First-principles data

With RPBE//rev-vdW-DF2, we obtain for MoO2F2(ads) → MoOF2(ads) + O(ads) on Mo(110) at a H precoverage of 10.7 nm⁻² (surface cell area 1.12 nm²) (remark: the clean surface was searched harder than the layer; only an estimate, as no saddle converged) a ΔEa,app (covered − clean), with gas-phase reference states of 0.67 eV.
With rev-vdW-DF2, we obtain for the elementary step HCHO* → CH2* + O* on EtCp-covered Ru(0001) (1.9 EtCp nm⁻²) (surface cell area 1.59 nm²) (remark: this method missed its lab check on clean surfaces' barriers; the clean surface's cell may differ in width) a ΔEa,app (covered − clean), with gas-phase reference states of 0.16 eV.